{"formula": "corundum-type Ga2O3", "case": "antimony substitutional on gallium (Sb_Ga), neutral, 1e20 defects/cm³, averaged over directions", "xc": "HSE06 (partly with r²SCAN force constants) + T-matrix and Boltzmann transport", "remark": "the same calculation in r2SCAN missed its lab check", "relative lowering of the 300 K lattice thermal conductivity [%]": 15, "increase in inverse thermal conductivity at 300 K [m K/kW]": 12}